First-principles data

Q: What does GGA-PBEsol give for a neutral oxygen-site vacancy (next to 3 Fe and 1 Zn) in MnZnFe$_{4}$O$_{8}$ (F-43m, No. 216) (28-atom cell)?
A: The mean density of states in a window of roughly ±0.4 eV centred on E$_{F}$ is 0.713 states/eV per atom, the spin polarisation near the Fermi level is -68.25 %, the cell spin magnetic moment is 18.01 μB and the maximum spin magnetic moment on a single atom is 3.628 μB.

Task: estimate the HSE06 result for cadmium-site gallium (next to 1 Se and 5 Te) in Cd$_{2}$SeTe (P4/nmm, No. 129) (25% Ga).
Answer: mean density of states in a window of roughly ±0.4 eV centred on E$_{F}$ 0.106 states/eV per atom

Task: estimate the r2SCAN+rVV10 result for a neutral tungsten antisite on the tellurium site in a sheet of WSTe (48-atom cell) (remark: doubtful).
Answer: calculated maximum gap around the Fermi energy 0.728 eV

Q: What does optB88-vdW give for a neutral titanium antisite on the silicon site (site 1 of 2) in Ti$_{2}$Nb$_{8}$Ge$_{3}$Si$_{3}$ (P1, No. 1) (32-atom cell, from the pure elements) (remark: doubtful: it includes the strain energy of another functional's geometry)?
A: The formation energy is 2.28 eV.

Task: estimate the r2SCAN+SOC result for germanium-site tin (site 1 of 2) in Ba$_{4}$Ge$_{2}$O (P2$_{1}$/m, No. 11) (1 in 8) (remark: doubtful: it includes the strain energy of another functional's geometry).
Answer: substitution energy -0.32 eV

Task: estimate the r2SCAN+D3(BJ)+SOC result for KZrF$_{5}$(001) (Immm, No. 71) (13.7 Å film) (remark: doubtful: it includes the strain energy of another functional's geometry).
Answer: specific surface energy 0.22 J/m^2

Q: What does PET-OMAD-S+D3(BJ) (machine-learned potential) give for InAl$_{4}$P$_{4}$As (R3m, No. 160) (remark: without LO-TO splitting)?
A: The top zone-centre optical mode is 469 1/cm.

Task: estimate the MACE-MPA-0 (machine-learned potential) result for Ba$_{2}$Cu$_{3}$O$_{5}$ (Cmmm, No. 65).
Answer: formation energy -1.53 eV/atom